Simulation summary

## Sr3WN4 (Pmn2_1)
an optimally tuned hybrid (PBE-based, with a spin-orbit correction) results
theoretical direct–fundamental bandgap difference (optimally tuned hybrid functional): 0.12 eV

## Cd2Al2O5 (R3m)
an optimally tuned hybrid (PBE-based, with a spin-orbit correction) results
theoretical direct–fundamental bandgap difference (optimally tuned hybrid functional): 0.20 eV